DFT results

[hybrid DFT (HSE06)] alpha-Al2O3 (space group R-3c), N on O's site next to a vacancy of Al, charge -3, spin 1/2, about C1 symmetry, nucleus: Al with 1 N at 1.83 Å and 5 O at 1.86 to 1.99 Å, 1.83 Å from the atom with the most spin: quadrupole coupling eQVzz/h of ²⁷Al = -11.2 MHz, field-gradient asymmetry η = 0.15, net spin on the atom (in its Voronoi cell) = 0.003 electrons, net s spin on the atom (in its PAW sphere) = -0.004 electrons, net p spin on the atom (in its PAW sphere) = -0.003 electrons, net d spin on the atom (in its PAW sphere) = 0.004 electrons